Calculated properties

r2SCAN predicts that the (010) surface of YScNi2Zn [Imm2] (10.4 Å film) has an electron work function of 3.8 eV.
r2SCAN gives a (110)-oriented surface of PdNiCu [I4mm, No. 107] (t_film = 7.5 Å) an electron work function of 4.7 eV.